Computed values

crystal & space group & system & functional & electronic DOS in a window of about ±0.4 eV centered on the Fermi energy [states/eV per atom] \\
\hline
Ni$_{2}$AgIn & P$\bar{3}$m1, #164 & magnesium replacing indium ($\mathrm{Mg_{In}}$) (6-fold site), 1 in every 9 substituted & N12 & 0.808 \\